rhombohedral Mn3 Sn2 (No. 166); MACE-MPA-0 (machine-learned potential) (remark: not the ground state); cell volume per atom 17.3 A^3/atom
monoclinic As1 Br1 S1 (No. 11); r²SCAN+D3(BJ); cell volume per atom 25.5 A^3/atom
monoclinic Lu1 N6 W2 Y1 (No. 15); r2SCAN meta-GGA; cell volume per atom 15.3 A^3/atom
triclinic Pd1 Pt1 Ta8 (No. 2); PET-MAD-S 1.6 (machine-learned potential); cell volume per atom 17.4 A^3/atom